Calculated properties

Within r²SCAN with HSE06 band edges, interstitial Ar in HfSiO4 in I41/amd (with the pure elements as reservoirs) (remark: a lower state may be missing; not checked against measurements) is found to have a formation energy with Fermi level in mid gap of 7.88 eV and a most stable charge with Fermi level in mid gap of 0.00 e.
Ta(NMe2)5 adsorbed on bare β-Si3N4(0001) (coverage 0.67 per nm², reacted: split into TaC8H23N4 (on N and Si), H (on N) and C2H6N (on Si), 1 Ta-N and 1 C-H bonds opened) was studied in ωB97M-V//r²SCAN+rVV10 (remark: not checked against measurements; the surface is metastable, as it has a lower form; other products may be lower), where its reactive adsorption energy from the gas (negative if exothermic) equals -6.17 eV.
Within r²SCAN+rVV10, a surface Cu atom (bonded to 9 Cu, and to I of the adsorbate; level with the adsorbate-free surface's top heavy atom; one of 8 alike) beside reacted GaI3 (split into GaI (on Cu) and 2 × I (on Cu)) on pristine copper (111) substrate (1.14 nm⁻² coverage) (remark: other products may be lower) is found to have a shortest bond length Cu-Cu of 2.48 Å, a longest bond length Cu-Cu of 2.57 Å and a bond length Cu-I (to the adsorbate) of 2.68 Å.
HfO2:In (Pca2₁, 6.25% cation-site substitution, 1.56% of O sites vacant for charge balance) ((001)-oriented film at +2% epitaxial strain, biaxial, one Hf30In2O63 special quasirandom structure, uniform switching through the Pbcm phase, oxygen ions passing through the cation planes) was studied in LDA (remark: not checked against measurements), where its switching barrier equals 172.5 meV per formula unit, its energy of the reversed state relative to the start, with the dopants left in place equals 13.0 meV per formula unit and its spontaneous polarization (half the charge switched along c) equals 68.5 μC/cm².